First-principles data

r2SCAN predicts that Ga<sub>4</sub>Ir<sub>3</sub>Ca in P4/mmm has a calculated band gap with spin-orbit coupling of 0.00 eV.
HSE06 gives YBiFe6(BO3)8 in P2 a calculated band gap with spin-orbit coupling of 3.45 eV.
r2SCAN gives SnTi<sub>2</sub> in Cmcm a calculated band gap with spin-orbit coupling of 0.00 eV.
r2SCAN predicts that GaNi<sub>2</sub>Hf<sub>2</sub> in P4/mbm has a calculated band gap with spin-orbit coupling of 0.00 eV.
HSE06 predicts that Zr<sub>3</sub>PbBa<sub>4</sub>O<sub>12</sub> in Im-3m has a calculated band gap with spin-orbit coupling of 3.85 eV.
r2SCAN gives BaIr3Ge2 in P6/mmm a calculated band gap with spin-orbit coupling of 0.00 eV.
HSE06 predicts that K<sub>8</sub>H<sub>3</sub>Br<sub>4</sub>Cl in R-3m has a calculated band gap with spin-orbit coupling of 4.88 eV.
r2SCAN predicts that PtRhNiMn in Pmmm has a calculated band gap with spin-orbit coupling of 0.00 eV.